{"compound": "gas-phase reaction HfI4 + Si(NH2)(OSiH3)3 → Hf(NH2)I3 + SiI(OSiH3)3", "system": "second reactant: a molecular model of an amino group on oxide; surface modeled: silicon oxynitride", "method": "r2SCAN-D4//ωB97X-D3(BJ)", "remark": "not checked against measurements; the pair has a much lower bound form, so the molecule may stay on the site instead", "ΔHr(T = 298 K) [kJ/mol]": 50.3}
{"compound": "gas-phase reaction BH2(CF3) → BH + CHF3", "method": "PBE0-D3(BJ)", "remark": "not checked against measurements", "298 K reaction enthalpy [kJ/mol]": 352.0, "ΔS(298 K, 1 bar) for the reaction [J/(mol K)]": 126}
{"compound": "gas-phase reaction CHCCHCHCCH → CHCCHCCCH + H", "method": "r2SCAN+rVV10//PBE0-D3(BJ)", "ΔHr(T = 298 K) [kJ/mol]": 392.2}
{"compound": "gas-phase reaction ZrI4 → ZrI3 + I", "method": "CCSD(T)//PBE0-D3(BJ)", "remark": "not checked against measurements", "ΔHr(T = 298 K) [kJ/mol]": 330.3}
{"compound": "gas-phase reaction CH2C(NH2)NH2 → CH2CNH + NH3", "method": "optB88-vdW//PBE0-D3(BJ)", "remark": "not checked against measurements", "ΔHr(T = 298 K) [kJ/mol]": 85.8}
{"compound": "gas-phase SiH4 activation by RhCl(CO)2 through oxidative addition to yield RhH(SiH3)Cl(CO)2", "method": "ωB97M-V//ωB97X-D3(BJ)", "remark": "this method missed its lab check on transition metals' reaction enthalpies", "ΔHr(T = 298 K) [kJ/mol]": -84.4, "molar Gibbs energy change on reaction at 100 °C and a pressure of 1 bar [kJ/mol]": -31.5, "molar Gibbs energy change on reaction at 200 °C and a pressure of 1 bar [kJ/mol]": -16.8, "molar Gibbs energy change on reaction at 300 °C and a pressure of 1 bar [kJ/mol]": -2.3, "molar Gibbs energy change on reaction at 400 °C and a pressure of 1 bar [kJ/mol]": 12.1}
{"compound": "the gas-phase reaction TaBr5 + SiH4 → TaHBr4 + SiH3Br", "method": "ωB97M-V//PBE0-D3(BJ)", "remark": "not checked against measurements", "298 K reaction enthalpy [kJ/mol]": 25.6, "G(products) − G(reactants) at 298 K and 1 bar [kJ/mol]": 17, "G(products) − G(reactants) at 500 K and 1 bar [kJ/mol]": 11, "G(products) − G(reactants) at 700 K and 1 bar [kJ/mol]": 4}
{"compound": "gas-phase reaction Si3H8 + H2O → SiH(SiH3)2(OH) + H2", "method": "PBE0-D3(BJ)", "298 K reaction enthalpy [kJ/mol]": -48.4, "ΔS(298 K, 1 bar) for the reaction [J/(mol K)]": -15}
{"compound": "gas-phase reaction Mo(CH2CHCH2)Cp(CO)2 → Mo(CH2CHCH2)Cp(CO) + CO", "method": "optB88-vdW//PBE0-D3(BJ)", "remark": "the same calculation in ωB97M-V missed its lab check; a ground state's spin is unsure", "ΔHr(T = 298 K) [kJ/mol]": 220.9}
{"compound": "ligand-exchange pathway from Ga(C2H5)3 + SiH2Cl2 to Ga(C2H5)2Cl + SiH2ClCH2CH3 in the gas phase", "method": "r2SCAN-D4//ωB97X-D3(BJ)", "remark": "not checked against measurements", "ΔHr(T = 298 K) [kJ/mol]": -73.6}
{"compound": "gas-phase reaction Ti(nBu)(NMe2)3 → TiH(NMe2)3 + C4H8", "system": "C4H8: 1-butene", "method": "PBE0-D3(BJ)", "remark": "not checked against measurements", "298 K reaction enthalpy [kJ/mol]": 124.5, "ΔS(298 K, 1 bar) for the reaction [J/(mol K)]": 173}
{"compound": "gas-phase reaction Al(C2H5)2Br → Al(C2H5)2 + Br", "method": "PBE0-D3(BJ)", "remark": "not checked against measurements", "ΔHr(T = 298 K) [kJ/mol]": 433.8, "reaction entropy change, ΔSr, at 298 K and 1 bar [J/(mol K)]": 138}